DFT results

PET-OMat-S (machine-learned potential) predicts that trigonal C1 O2 (P3_121) has a relative total energy (P41212 phase taken as zero) of 97.71 meV per atom.
DFT-r2SCAN predicts that tetragonal Ge1 O2 (I4_1/amd) (remark: doubtful: it includes the strain energy of another functional's geometry) has a relative total energy (P41212 phase taken as zero) of -16.58 meV per atom.
rigid-ion Morse (force field) gives quartz (SiO2) (P3_221) a relative total energy (P41212 phase taken as zero) of -58.11 meV per atom.
DFT-PBEsol gives tetragonal tin fluoride SnF2 (P4_2/mnm) a relative total energy (P41212 phase taken as zero) of 88.46 meV per atom.
DFT-HSE06 predicts that γ-NaFeO2 (initialized in the P212121 phase) (remark: not the ground state; doubtful: it includes the strain energy of another functional's geometry) has a relative total energy (P41212 phase taken as zero) of -0.08 meV per atom.